DFT results

Crystal; System; Theory; Remark; Result
unsupported 6-cation-layer ZrO2 (100) slab cleaved from the monoclinic P21/c phase; clean slab with optimized in-plane lattice vectors, areas as cleaved; r2SCAN+rVV10; "the same calculation in HSE06 missed its lab check; the k-mesh can miss a band edge"; ionisation energy (from the bulk band edge, mean of both faces) 7.79 eV
free-standing cubic (P-43m) HfO2(111) slab with 5 cation layers; at -6% biaxial strain, bare, held to its symmetry; one-shot HSE06 on r2SCAN+rVV10 orbitals and geometries; "this method missed its lab check; keeps its phase only while its symmetry is held; the k-mesh can miss a band edge"; "ionisation energy (from the bulk band edge, polarization's positive face) 8.36 eV; ionisation energy (from the bulk band edge, polarization's negative face) 8.67 eV"
unsupported 6-cation-layer Hf0.5Zr0.5O2 (001) slab cleaved from the monoclinic P21/c phase; Hf/Zr alternating plane by plane, after adsorption of 1 HCl per side per 27 Å² cell; one-shot HSE06 on r2SCAN+rVV10 orbitals and geometries; "not checked against measurements; sensitive to the arrangement of H; the k-mesh can miss a band edge"; "ionisation energy (face with the higher vacuum level) 8.40 eV; ionisation energy (face with the lower vacuum level) 7.73 eV; electron affinity (face with the higher vacuum level) 3.27 eV; electron affinity (face with the lower vacuum level) 2.60 eV; calculated band gap (counting any surface states) 5.13 eV"